Simulation summary

HSE06 run on K₂Lu₄TaNbO₁₂ (space group Cm, #8) (remark: doubtful) finished: mean electron effective mass = 2.68 electron masses
rigid-ion Morse (force field) run on Ni2GeO4 (space group Fd-3m), at 8 GPa finished: volume = 10 Å³ per atom
PBEsol run on CsZn₄BiAs₂ (space group P4/mmm, #123), at 1.5 GPa finished: lowest optical phonon at the zone centre (negative if imaginary) = -36.59 cm⁻¹
HSE06 run on Ca₂Rh₃Ni (space group R3̄m, #166), -2% uniaxial strain along [1-100] finished: density of states within about 0.2 eV of the Fermi level = 0.576 states/eV per atom, energy relative to the unstrained cell = 3.171 meV/atom, uniaxial stress, positive in tension = -3.064 GPa
HLE17 run on CsRbGeCl4 (space group I4mm) finished: hole mass (harmonic mean over directions) = 0.352 m_e
r2SCAN run on LaCoPoO6 (space group P312) finished: lowest optical phonon at the zone centre (negative if imaginary) = 115.0 cm⁻¹
HSE06 run on TaNbW₄Mo₂ (space group P4̄m2, #115) finished: density of states within about 0.2 eV of the Fermi level = 0.314 states/eV per atom
PBEsol run on Au₂CuVTe₄ (space group P4̄2m, #111) finished: bulk modulus = 31 GPa
MS-B86bl run on YTaN2 (space group P63/mmc) finished: formation energy = -1.3 eV per atom
LDA run on BaWO4 (space group P21/m) finished: energy relative to the I41/a structure = 21.05 meV/atom
HSE06 run on Pb₄SSe₂Te (space group P2/m, #10), -0.8% biaxial strain in the (001) plane finished: theoretical smallest direct gap = 0.606 eV
r2SCAN+D3(BJ)+SOC run on Sr₂Bi₂O₇ (space group Imma, #74), -1.6% uniaxial strain along [001] finished: energy relative to the unstrained cell = 2.023 meV/atom, uniaxial stress, positive in tension = -2.713 GPa
MACE-MPA-0 (machine-learned potential) run on Ni₃CuAl₂ (space group P4/mmm, #123) finished: elastic constant C44 = 113.2 GPa, Poisson's ratio (Hill average) = 0.347
HSE06 run on HfSn2O6 (space group P-31m), +2.4% uniaxial strain along [0001] finished: theoretical smallest direct gap = 4.931 eV, energy relative to the unstrained cell = 3.626 meV/atom, uniaxial stress, positive in tension = 4.072 GPa
HSE06 run on Ru₂AgGa₄ (space group I4/mmm, #139) finished: volume = 16 Å³ per atom
vdW-DF3-opt2 run on AgKH2 (space group R3m) finished: volume = 14 Å³ per atom